First-principles data

crystal & symmetry & method & electronic DOS in a window of about ±0.2 eV centered on the Fermi energy [states/eV per atom] & spin polarization around the Fermi energy [%] & maximum local spin moment [μB] \\
\hline
Fe5Ge & P-3m1, no. 164 & DFT-LDA & 0.971 & -3.94 & 2.256 \\